InGaZnO4 (space group P2/m), Zn_Ga-Zn_Ga pair, Ga and Zn ordered in rows, charge 0, spin 1, about C2h symmetry, nucleus: O with 1 Zn at 1.93 Å and 3 In at 2.17 to 2.20 Å, 2.92 Å from the atom with the most spin, mean of 2 alike
functional: HSE06
¹⁷O principal hyperfine coupling constant (smallest in magnitude): -0.31 MHz
principal component of A(¹⁷O) with the second-largest magnitude: 0.40 MHz
principal component of A(¹⁷O) with the largest absolute value: -10.4 MHz
core correction A_1c to the ¹⁷O Fermi-contact hyperfine coupling: 3.16 MHz